Calculated properties

Crystal, Case, Functional, Ge-H distance (bond to the leaving group) [Å], Magnitude of the imaginary frequency [cm-1]
transition state in the aqueous cleavage of the Ge-H bond of Ge(SiH3)3-H (a cluster model of SiGe) by HF2⁻ with NH4⁺, "3 further explicit waters, etchant at 1 mol/L, its parts already together, direct path with no adduct; at this point: 2 Ge-F bonds form, Ge-H breaks and H transfer", B3LYP-D4/C-PCM, 1.966, 525